First-principles data

tetragonal InGaAl2N4 (space group P-42m) was studied in HSE06@PBE, where its calculated bandgap equals 2.92 eV.
Within r2SCAN meta-GGA, tetragonal lead zirconate titanate 50/50 (Pb2ZrTiO6) (space group P4/mmm) (P4/mmm starting geometry) is found to have a calculated bandgap of 2.67 eV.